Ga4PAs3 (R3m), (11-20) surface, 10.1 Å film / PBE / surface energy per unit area 0.6 J/m2
Ru2Al3 (I4/mmm), (001) surface, 7.1 Å film / MACE-MPA-0 (machine-learned potential) / surface energy per unit area 1.5 J/m2
rhombohedral ordered Cs$_{0.5}$Rb$_{0.5}$H (No. 166), neutral cesium vacancy, 28 atoms per supercell, pure elements as reference / LDA / E$_{form}$ 2.8 eV
Ca9Sn2GeO3 (P-3m1) / PBE / atomic volume 22 Å³/atom